First-principles data

Ni2CuAuSn8 (I4/mmm) by DFT-PBEsol → bulk modulus 85 GPa
VW<sub>2</sub>Si<sub>2</sub>C<sub>5</sub> (P3m1) by PET-MAD-S 1.6 (machine-learned potential) → bulk modulus 230 GPa
InScGaN<sub>3</sub> (P2/m) by DFT-PBEsol → bulk modulus 158 GPa
InAl<sub>3</sub>P<sub>2</sub>Bi<sub>2</sub> (Amm2) by DFT-PBEsol → bulk modulus 56 GPa
Zr2Mo3Al (R-3m) by SevenNet-0 (machine-learned potential) → bulk modulus 166 GPa
NbTaAu<sub>3</sub>Ag<sub>3</sub>S<sub>8</sub> (C222) by PET-MAD-S 1.6 (machine-learned potential) → bulk modulus 27 GPa
Mg2ZnAl6 (C2/m) by PET-MAD-S 1.6 (machine-learned potential) → bulk modulus 64 GPa
Ag<sub>2</sub>AuMg<sub>4</sub> (R-3m) by DFT-PBEsol → bulk modulus 62 GPa
K<sub>2</sub>GeMoN<sub>4</sub> (I-4) by MACE-MPA-0 (machine-learned potential) → bulk modulus 53 GPa
W<sub>4</sub>Nb<sub>2</sub>TaTi (C2/m) by DFT-PBEsol → bulk modulus 242 GPa
Au<sub>2</sub>V (Immm) by DFT-PBEsol (remark: not the ground state) → bulk modulus 172 GPa
ZnYScAl (F-43m) by DFT (LDA) → bulk modulus 79 GPa
ZnBeGe<sub>2</sub>As<sub>4</sub> (I-4) by DFT-PBEsol → bulk modulus 72 GPa
GaAuS<sub>2</sub> (I-42m) by DFT-PBEsol → bulk modulus 34 GPa
NbHfC<sub>2</sub> (R3m) by PET-OMat-S (machine-learned potential) → bulk modulus 240 GPa
CaScGe2 (Amm2) by MACE-MPA-0 (machine-learned potential) → bulk modulus 71 GPa